First-principles data

With PBEsol, we obtain for Ga4SiO8 [C2/m] a mean electronic dielectric constant ε_∞ of 3.784 and a directionally averaged long-wavelength refractive index of 1.945.

Calculations on AuBO2 [Fmmm] with PBEsol (remark: doubtful) yield a mean electronic dielectric constant ε_∞ of 4.911 and a directionally averaged long-wavelength refractive index of 2.216.

Calculations on Mg3SeS2 [Cmcm] with PBEsol yield a mean electronic dielectric constant ε_∞ of 5.949 and a directionally averaged long-wavelength refractive index of 2.439.

Calculations on ordered Mg0.2Cd0.8S0.4Se0.6 [R3m] (-4.5% uniaxial strain parallel to [0001]) with PBEsol (remark: doubtful) yield a mean electronic dielectric constant ε_∞ of 6.744 and a directionally averaged long-wavelength refractive index of 2.597.

Calculations on Cu6AsN [Fm-3m] with SOGGA11 (remark: doubtful) yield a mean electronic dielectric constant ε_∞ of 12.04 and a directionally averaged long-wavelength refractive index of 3.470.

Calculations on CaBiSbTiO6 [R3] with r2SCAN+D3(BJ)-ATM yield a mean electronic dielectric constant ε_∞ of 5.434, a directionally averaged long-wavelength refractive index of 2.331 and an optical anisotropy Δn (n_e − n_o) of -0.143.

With PBEsol, we obtain for AgCu2PS4 [Pmn21] (biaxial ε_∥ = -0.8%, (001) plane) (remark: doubtful) a mean electronic dielectric constant ε_∞ of 9.380 and a directionally averaged long-wavelength refractive index of 3.063.

With PBEsol, we obtain for Li2AgAuS2 [C2/m] a mean electronic dielectric constant ε_∞ of 6.416 and a directionally averaged long-wavelength refractive index of 2.533.

With PBEsol, we obtain for MgTlF3 fluoroperovskite a mean electronic dielectric constant ε_∞ of 3.271, a directionally averaged long-wavelength refractive index of 1.809 and an optical anisotropy Δn (n_e − n_o) of 0.000.

Calculations on Rb2ZnSnTe4 [I-42m] with r2SCAN+D3(BJ)-ATM yield a mean electronic dielectric constant ε_∞ of 6.621 and a directionally averaged long-wavelength refractive index of 2.573.

With r2SCAN, we obtain for ordered AuAlSe1.5Te0.5 [C2] a mean electronic dielectric constant ε_∞ of 8.074 and a directionally averaged long-wavelength refractive index of 2.841.

With PBEsol, we obtain for LuMoO4I [C2/m] (remark: doubtful) a mean electronic dielectric constant ε_∞ of 4.957 and a directionally averaged long-wavelength refractive index of 2.227.